Simulation summary

GGA-PBEsol predicts that a (10-10) slab of lonsdaleite (carbon) (8.7 Å film with H-terminated surfaces) has a conduction band minimum below the vacuum level of 0.8 eV.
Experiment gives AlN (P63mc) an electron affinity of 1.9 eV. HSE06@PBE predicts that the (10-10) aluminum nitride surface (13.5 Å slab) has a conduction band minimum below the vacuum level of 2.5 eV.
GGA-PBEsol gives the (11-20) PtSeTe surface in #156 (3.9 Å slab) a conduction band minimum below the vacuum level of 4.1 eV.
GGA-PBE gives the (11-20) surface of BaGeF6 in R-3m (7.5 Å film) a conduction band minimum below the vacuum level of 3.4 eV.